Calculated properties

## amorphous InGaZnO4, Zn atom (bonded to 4 O; 2.34 Å from the defect) at interstitial H (charge +1; as a hydroxyl; nearest metals Zn at 2.3 Å, In at 2.5 Å, Zn at 2.6 Å, Ga at 2.6 Å and Zn at 2.8 Å)
HSE06 on r²SCAN geometries results
remark: such values missed their lab check; a learned potential made the glass
quadrupole coupling C_Q of ⁶⁷Zn: 31.2 MHz